Simulation summary

Compound; Case; Theory; Remark; Result
an isolated pair of neutral Re and Au atoms; lowest electronic state found, relative to the separate atoms; scalar-relativistic Hartree-Fock; "not checked against measurements; lacks spin-orbit coupling, which matters here"; "interaction energy at a separation of 1.1 Å 200.8 eV; interaction energy at a separation of 1.2 Å 127.8 eV; interaction energy at a separation of 1.3 Å 82.94 eV; interaction energy at a separation of 1.4 Å 54.98 eV; interaction energy at a separation of 1.5 Å 37.20 eV; interaction energy at a separation of 1.6 Å 25.10 eV"
cyclo[CH(SiI2)CHCHCHCH](a) → cyclo[CH(SiI)CHCHCHCH](a) + I(a) step on a NbSi2(10-12) slab with Si termination; -; r2SCAN+rVV10//rev-vdW-DF2; "the same calculation in rev-vdW-DF2 missed its lab check; a bond is so stretched that an adsorbate may be little more than its pieces"; activation energy (Ea) relative to the adsorbed reactant state 0.18 eV
HexSH adsorbed on Si(100)-(2×1), with one Cl on each dimer atom; adsorbed as the whole molecule, 0.85 per square nanometre; HSE06-D3//r2SCAN+rVV10; not checked against measurements; ΔE_ads (negative means binding) -0.51 eV
amorphous HfO2 with 6.7 OH/nm²; "reaction O-H* + HfCp2Me2 → O-Hf(C5H5)2Me* + CH4 (HfCp2Me2 = bis(cyclopentadienyl)dimethylhafnium) at a full inhibitor layer of (dimethylamino)trimethylsilane (bound by SiMe3(NMe2) + H* → SiC3H9* + C2H7N; 2.5 per nm²), 1.19 nm² periodic slab, gas held at 10 Pa"; transition-state theory on HSE06-D3(BJ)//r2SCAN+rVV10; "not checked against measurements; one patch of a glass that a learned potential made; with estimated vibrations"; "Ea(from adsorbed state, 250 °C) in the Arrhenius rate law 2.15 eV; log10 of the forward rate constant from the adsorbed state (s⁻¹) at 250 °C -9.5; log10(k_rev/s⁻¹) at 250 °C -10.7; −kB d ln k_des/d(1/T) of the gaseous product at 250 °C 0.05 eV; log10(k_des/s⁻¹) of the gaseous product at 250 °C 12.4; base-10 logarithm of the reactive sticking coefficient, 250 °C -20.0"